Computed values

r²SCAN+U gives Cr₂VMoO₆ (R3, no. 146) a net magnetic moment of 0.10 μB per atom.